DFT results

compound & symmetry & theory & result \\
\hline
Ga5Zn3Sr2 & Ibam & r2SCAN meta-GGA & interband ε2 (0.5 eV) 51; interband ε2 (0.75 eV) 30; interband ε2 (1 eV) 19; interband ε2 (1.25 eV) 14; interband ε2 (1.5 eV) 20; interband ε2 (2 eV) 20 \\
Ru3Cr & Imm2 & r2SCAN meta-GGA & states at the Fermi level 0.80 per eV per atom \\
Tc2LaBa3O9 & P63/mmc & r2SCAN meta-GGA & quadrupole coupling size (Tc) 7.53 MHz; highest NQR line (Tc) 1.25 MHz \\
TaFeBiO6 & P42nm & r2SCAN+U & field gradient Vzz (Bi) 12.6 ×10²¹ V/m²; field gradient's asymmetry (Bi) 0.80; quadrupole coupling size (Bi) 129 MHz; highest NQR line (Bi) 20.3 MHz; field gradient Vzz (Fe) 2.15 ×10²¹ V/m²; field gradient's asymmetry (Fe) 0.69 \\
La2Co & C2/m & r2SCAN meta-GGA & electrons per atom (filled shells, La 5d) 2.3; band centre from the Fermi level (filled shells, La 5d) -1.60 eV; electrons per atom (filled shells, La 4f) 0.2; band centre from the Fermi level (filled shells, La 4f) -1.42 eV; electrons per atom (filled shells, Co 3d) 7.9; band centre from the Fermi level (filled shells, Co 3d) -1.74 eV \\
PdCa2As2 & C2/m & r2SCAN meta-GGA & mean Bader basin volume (Ca) 14.2 Å³; mean Bader basin volume (Pd) 24.6 Å³; mean Bader basin volume (As) 29.4 Å³ \\
InFeBa2O5 & Imma & HSE06 hybrid DFT & sizes of the largest moments within atomic spheres (Fe) 3.70 μB; sizes of the largest moments within atomic spheres (O) 0.18 μB \\
SnRuLa & C2/m & r2SCAN meta-GGA & elastic constant (C11) 108 GPa; elastic constant (C12) 50.0 GPa; elastic constant (C13) 48.2 GPa; elastic constant (C22) 150 GPa; elastic constant (C23) 50.5 GPa; elastic constant (C33) 138 GPa \\
Ga8InMg3 & P3m1 & r2SCAN meta-GGA & nearest neighbours (Ga–Ga) 2.64 Å; nearest neighbours (Mg–In) 2.96 Å; nearest neighbours (Mg–Ga) 2.97 Å \\
AgTl3K2Br6 & C2/m & r2SCAN+rVV10 & computed least direct gap with spin-orbit coupling 2.78 eV \\
C12H20N4O12P4 & P-1 & r2SCAN+rVV10 & elastic constant (C24) -0.7 GPa; elastic constant (C25) 0.0 GPa; elastic constant (C26) 1.5 GPa; elastic constant (C34) -8.5 GPa; elastic constant (C35) 8.7 GPa; elastic constant (C36) -0.5 GPa \\
Ba2Al2Bi3 & C2/m & r2SCAN+rVV10 & states at the Fermi level 0.21 per eV per atom \\
RhMg2Li3O6 & C2/m & r2SCAN meta-GGA & volume 9.1 Å³/atom \\
In2Zn3Ag8 & P2/m & r2SCAN meta-GGA & states at the Fermi level 0.30 per eV per atom \\
RhNbSb & F-43m & r2SCAN with spin–orbit coupling & orbital moments (spins along a, Nb) -0.024 μB \\
PdNdP & P63/mmc & r2SCAN meta-GGA & wavelength (dip in reflectance) 430 nm; reflectance (dip in reflectance) 33 % \\